Calculated properties

Within r²SCAN, Cu₂K₄Te₂S (P1̄, #2) is found to have a magnetization M of 0.00 μB per atom.

Sr4O3 (Pm-3m) was studied in r²SCAN+rVV10, where its magnetization M equals 0.00 μB per atom.

Within r²SCAN, V₄AlMgO₈ (F4̄3m, #216) (remark: the magnetic order is undecided) is found to have a magnetization M of 0.00 μB per atom.

Within r²SCAN+rVV10, Hg₂MgK₂S₄ (Ibam, #72) is found to have a magnetization M of 0.00 μB per atom.

Within r²SCAN, Ta2MoC3 (Immm) is found to have a magnetization M of 0.00 μB per atom.

Within r²SCAN+rVV10, orthorhombic ScLaO₃ is found to have a magnetization M of 0.00 μB per atom.

AlGa₂ScCa₄O₁₀ (P2₁/c, #14) was studied in PBEsol, where its magnetization M equals 0.00 μB per atom.

Within r²SCAN+rVV10, HgCl₂ (P4₂/mnm, #136) is found to have a magnetization M of 0.00 μB per atom.

Within HSE06, Sn₃Ga₄O₁₂ (C2/m, #12) is found to have a magnetization M of 0.00 μB per atom.

Within r²SCAN+rVV10, MgZn2TeSe2 (Cmc21) is found to have a magnetization M of 0.00 μB per atom.

Within r²SCAN, Sr4Ni3O10 (P21/c) is found to have a magnetization M of 0.00 μB per atom.

Zr₂N₂Te (I4/mmm, #139) was studied in r²SCAN+rVV10, where its magnetization M equals 0.00 μB per atom.

Within r²SCAN, PtMg₃ (Pm3̄m, #221) is found to have a magnetization M of 0.00 μB per atom.

TcGa₇Si₈O₂₈ (P1, #1) was studied in r²SCAN (remark: the magnetic order is undecided), where its magnetization M equals 0.05 μB per atom.

Ti₂AlS₆ (P3̄1m, #162) was studied in vdW-DF3-opt2, where its magnetization M equals 0.00 μB per atom.

Within r²SCAN, KIr4Si4 (P4/mmm) is found to have a magnetization M of 0.00 μB per atom.